compound	symmetry	system	method	remark	formation energy [eV/atom]	measured
orthorhombic GaB2As3	Cmc2_1	-	PET-MAD-S 1.6 (machine-learned potential)	-	-0.11	-
alpha-cristobalite SiO2	P4_12_12	-	LDA	doubtful: it includes the strain energy of another functional's geometry	-3.03	formation enthalpy -909.5 kJ/mol, or -3.142 eV/atom (α-cristobalite, 298 K)
chalcopyrite CuGaSe2	I-42d	-	PBE	-	-0.49	formation enthalpy -316.6 kJ/mol
cubic Hf3N4	Fd-3m	-	PET-OMat-S+D3(BJ) (machine-learned potential)	-	-1.81	-
trigonal ordered In0.5Ga0.5S	P-3m1	-	PBE+D3	doubtful: it includes the strain energy of another functional's geometry	-0.66	-
tetragonal Pb2Sr3Ba3O2	P-4m2	-	PBEsol	doubtful: it includes the strain energy of another functional's geometry	-1.45	-
monoclinic ordered W0.5Mo0.5S2	Pm	two-dimensional structure, thickness 1 layer	optB88-vdW	-	-0.98	-
monoclinic RhRu2	C2/m	-	PBEsol	-	0.00	-
monoclinic WSSe	Pm	-	r²SCAN	doubtful: it includes the strain energy of another functional's geometry	-0.75	-
tetragonal Ga2AlBP4	P-42m	-	PET-OMAD-S+D3(BJ) (machine-learned potential)	-	-0.30	-
orthorhombic SnSO4	Pnma	two-dimensional structure, thickness 1 layer	LDA	doubtful: it includes the strain energy of another functional's geometry	-1.56	-
Cu3Au-type Rh3Hf	-	-	SevenNet-0 (machine-learned potential)	-	-0.78	-